DFT results

| compound | symmetry | method | formation energy per atom [eV per atom] |
|---|---|---|---|
| FeCrO4 | P2/c | DFT (r2SCAN) | -1.7 |
| triclinic PtIrF₈ | P1̄ | DFT (r2SCAN) | -1.5 |